{"formula": "TaNbPd4", "sg": "Cmmm", "xc": "PET-OMAD-S (machine-learned potential)", "excess enthalpy over a mechanical mixture of I4/mmm TaPd2 and I4/mmm NbPd2 [meV/atom]": -0.943}
{"formula": "orthorhombic ordered Ta0.75Nb0.25Pd2", "sg": "Immm", "xc": "MS-B86bl", "remark": "doubtful: it includes the strain energy of another functional's geometry", "excess enthalpy over a mechanical mixture of I4/mmm TaPd2 and I4/mmm NbPd2 [meV/atom]": -0.173}